When CGe2Si (R3m, rhombohedral) (at p = 12 GPa) is calculated with DFT-PBE, the crystal density is 5.402 g cm⁻³, the mean NN distance is 2.032 Å, the shortest C–X distance (X in the first shell) is 1.808 Å, the longest C–X distance (X = first-shell neighbor) is 2.053 Å and the volume strain εV is -12.74 %.

We ran SevenNet-0 (machine-learned potential) on HfO9Sn3Zr2 (Cmmm, orthorhombic) and found that its cell volume per atom is 14.8 Å^3/atom.

When GaPt2Re (Fm-3m, cubic) is calculated with SevenNet-0 (machine-learned potential), the cell volume per atom is 15.7 Å^3/atom.

When Li2Ag3In3 (Cm) (+3% biaxial strain in the (001) plane) is calculated with PET-OMAD-S (machine-learned potential), the strain energy per atom is 10.15 meV per atom and the mean in-plane stress (negative in compression) is 2.756 GPa.